crystal & symmetry & method & remark & energy of the first plasmon for the polarisation of highest conductivity or averaged over polarisations [eV] \\
\hline
YPd₇As₂ & No. 139 & r2SCAN, for the best-conducting or the mean polarisation & above a zero of ε1 at 1.13 eV that is too damped to count & 12.09 \\
RhAs & P63/mmc & r2SCAN, for the best-conducting or the mean polarisation & - & 20.76 \\
Li₂MgPb₃ & No. 164 & r2SCAN, for the best-conducting or the mean polarisation & - & 3.28 \\
Hf₄C₃F₂ & No. 164 & r2SCAN+rVV10, for the best-conducting or the mean polarisation & above a zero of ε1 at 2.08 eV that is too damped to count & 16.66 \\